Computed values

compound & system & theory & backward pull on the OH unit 5.97 fs into the trajectory [eV/Å] & backward pull on the OH unit 12.69 fs into the trajectory [eV/Å] & backward pull on the OH unit 20.54 fs into the trajectory [eV/Å] & backward pull on the OH unit 29.46 fs into the trajectory [eV/Å] & backward pull on the OH unit 41.46 fs into the trajectory [eV/Å] & backward pull on the OH unit 54.62 fs into the trajectory [eV/Å] \\
\hline
monoclinic HfO$_{2}$($\bar{1}$11), bare before 0.8 nm⁻² of HBr was added & recoil ejection of OH from the surface, single trajectory, recoil energy 7.527 eV, whole OH group kicked along the outward surface normal, 2 O–Hf bonds to the surface, group's O atom 1.11 Å below the topmost atom, 1.31 nm² cell, 0 K & r2SCAN molecular dynamics & 3.45 & 3.41 & 2.51 & 1.76 & 0.87 & 0.56 \\